First-principles data

Within DD-RSH-CAM, barium substituting for zirconium (Ba_Zr) in monoclinic zirconia is found to have an E(2+/0) - E_VBM of 1.87 eV and an E_CBM - E(2+/0) of 4.45 eV.